First-principles data

Ti₃AlCo₄ in Im3̄m | DFT-r2SCAN (remark: doubtful) | formation energy referenced to the Pm3̄m phases of TiCo and AlCo: -25.14 meV atom⁻¹
TiAl₃Co₄ in Im3̄m | DFT-PBEsol (remark: doubtful) | formation energy referenced to the Pm3̄m phases of TiCo and AlCo: -35.25 meV atom⁻¹